DFT results

According to a mean-field microkinetic model on r²SCAN+rVV10//rev-vdW-DF2 (worse than guessing on published processes), thermal ALD of Rh on Rh(111) using Rh(CH2CHCH2)3 and O2 (doses: 10 Pa for 2 s then 100 Pa for 10 s, with 5 s purges) (remark: this model missed its lab check; depends on steps whose barriers are unknown; the model has no sink for the precursor's carbon, so any that stays limits growth; the slab's lower magnetic state isn't used; no growth of Rh, with solid C favoured; that may be false, as this functional puts deposition too far uphill) has a net Rh deposition per ALD cycle at 100 °C of 0.00 atoms/nm².